| compound | symmetry | case | functional | remark | result |
|---|---|---|---|---|---|
| titanium tin oxide TiSn₃O₈ | P2 | - | GGA-PBEsol | - | volume 11.5 Å³ per atom |
| V₄CP₂ | P6̄2m | -4.5% uniaxial deformation along [112̄0], cell otherwise fixed | GGA-PBE | - | theoretical band gap 0.00 eV |
| ordered Ba₀.₅Ca₀.₅F₂ | P4/mmm | biaxial ε∥ = +2%, (001) plane | PW91 | - | theoretical band gap 6.30 eV |
| half-Heusler ZrPtGe | - | lattice fixed to that of TiPtGe | AM05 | without LO-TO splitting | highest zone-center phonon 256 cm⁻¹ |
| cesium potassium magnesium selenide CsKMgSe₂ | P4̄m2 | - | DFT-LDA | - | volume 31.9 Å³ per atom |
| bismuth scandium aluminum oxide Bi₂ScAlO₆ | P4/mmm | pressure: 4 GPa | PBE0 | - | theoretical smallest direct gap 2.845 eV |
| wurtzite zinc sulphide | P6₃mc | +2.25% uniaxial deformation along [0001], cell otherwise fixed | GGA-PBEsol | - | energy relative to the unstrained cell 4.059 meV/atom; uniaxial stress, positive in tension 3.247 GPa |
| NaSbBr2Cl2 | Pm | - | PBE+D3(BJ) | - | theoretical band gap 1.80 eV |
| MgRuP2 | R3m | at 2 GPa | PW91 | - | density of states within about 0.2 eV of the Fermi level 0.849 states/eV per atom; mean Fermi velocity 3.429 10⁵ m/s |
| vanadium ditelluride | - | freestanding sheet | GGA-PBE | doubtful | work function 4.77 eV |
| ordered In₀.₅Ga₀.₅P₀.₅Sb₀.₅ | P3m1 | biaxial ε∥ = +0.5%, (0001) plane | r²SCAN+D3(BJ) | - | energy relative to the unstrained cell 0.555 meV/atom; mean in-plane stress, positive in tension 0.716 GPa |
| indium monosulfide | - | freestanding sheet | GGA-PBEsol | - | theoretical band gap 1.94 eV |
| ordered Hf₀.₇₅Zr₀.₂₅O₂ | P4̄2m | biaxial ε∥ = +0.5%, (001) plane | GGA-PBEsol | - | energy relative to the unstrained cell 0.883 meV/atom; mean in-plane stress, positive in tension 2.967 GPa |
| vanadium niobium oxide VNbO₄ | P2₁/c | - | vdW-DF | - | density of states within about 0.4 eV of the Fermi level 0.526 states/eV per atom; spin polarisation near the Fermi level 92.01 %; largest spin moment on one atom 1.753 μB |
| SnSi3 | Fmm2 | +0.75% biaxial strain in the (010) plane | GGA-PBEsol | - | theoretical band gap 0.00 eV |
| gallium aluminum arsenide Ga₂AlAs₃ | I4̄m2 | uniaxial [110] strain of +3% | GGA-PBE | - | theoretical band gap 0.46 eV |
| Lu₄ZrO₄Se₄ | C2/m | - | GGA-PBE | - | volume 18.8 Å³ per atom |
| PbSnS2 | Cm | - | PET-MAD-S 1.6 (machine-learned potential) | - | volume 25.9 Å³ per atom |
| ordered Si₀.₅Sn₀.₅ | Pm3̄m | - | PET-OMAD-S (machine-learned potential) | - | formation energy 0.37 eV per atom |
| PbSb2O6 | P-31m | - | GGA-PBE | - | static dielectric constant 17.5 |
| ordered PbS₀.₂₅Se₀.₇₅ | P4/mmm | - | SCAN | doubtful: it includes the strain energy of another functional's geometry | formation energy -0.60 eV per atom |
| zirconium monosilicide | P6₃/mmc | biaxial ε∥ = -0.8%, (0001) plane | PET-OMat-S (machine-learned potential) | - | energy relative to the unstrained cell 1.229 meV/atom; mean in-plane stress, positive in tension -1.165 GPa |
| LaB₁₂Pb | P4/mmm | biaxial ε∥ = +2%, (001) plane | GGA-PBEsol | - | density of states within about 0.4 eV of the Fermi level 0.102 states/eV per atom; energy relative to the unstrained cell 11.18 meV/atom; mean in-plane stress, positive in tension 8.505 GPa |
| GaN | - | sheet | GGA-PBE | - | hole mass (harmonic mean over directions) 1.234 m_e |